Computed values

1. Ir(111) slab, initially bare, with F surface coverage of 3.9 atoms per square nanometre, 0.76 nm² cell: r2SCAN+rVV10 (remark: from a provisional projection) mean ICOHP per F–Ir bond, added F with 1 Ir neighbours -4.01 eV, mean F-Ir bond order (ICOBI) for added F bonded to 1 Ir 0.46